Calculated properties

When bis(ethylcyclopentadienyl)ruthenium adsorbed on a full inhibitor layer of 1,2,4-triazole (bound by triazole → C2H2N3* + ½ H2; 5.4 per nm²), less one molecule per cell, on pristine Cu(111) (simulation cell cross-section 1.48 nm²) is calculated with r2SCAN+rVV10, the smallest separation between an H atom of the molecule and an N atom of an inhibitor is 2.40 Å, the z-position of the precursor Ru relative to the top heavy atom of the undisturbed layer is 3.6 Å and the net molecular charge in the adsorbed state (Bader partitioning) is 0.23 e.